DFT results

DFT-HSE06 predicts that MnNi5 [Cmmm, orthorhombic] (remark: doubtful: it includes the strain energy of another functional's geometry) has an E_f of -0.18 eV/atom.
TM gives Cl4Cs2FZn [P4/mmm, tetragonal] (remark: doubtful: it includes the strain energy of another functional's geometry) an E_f of -1.64 eV/atom.
DFT-HSE06 predicts that Ge2PdY2 [P4/mbm, tetragonal] (remark: doubtful: it includes the strain energy of another functional's geometry) has an E_f of -1.03 eV/atom.
DFT-HSE06 gives Ga2BiSbO8 [Cmmm] (remark: doubtful: it includes the strain energy of another functional's geometry) an E_f of -1.40 eV/atom.
SevenNet-0 (machine-learned potential) predicts that IrRhSc3Sn [I4/mmm, tetragonal] has an E_f of -0.94 eV/atom.
DFT-r2SCAN predicts that IrY3 [Pnma, orthorhombic] has an E_f of -0.62 eV/atom.
PET-OMat-S (machine-learned potential) gives Br6DyLiRb2 [P4/mmm, tetragonal] an E_f of -1.89 eV/atom.
MACE-MPA-0 (machine-learned potential) gives Hf3Nb3Sn2 [R-3, rhombohedral] an E_f of -0.24 eV/atom.
DFT-HSE06 gives Au5CaMg [I-4m2, tetragonal] an E_f of -0.53 eV/atom.
PET-OMAD-S (machine-learned potential) gives CuHfPd2 [Pmmn, orthorhombic] an E_f of -0.64 eV/atom.
MACE-MPA-0 (machine-learned potential) gives Co3NiAg2Al15 [Cm] an E_f of -0.13 eV/atom.
DFT-HSE06 gives AgLaY4 [P4/mmm, tetragonal] (remark: doubtful: it includes the strain energy of another functional's geometry) an E_f of -0.07 eV/atom.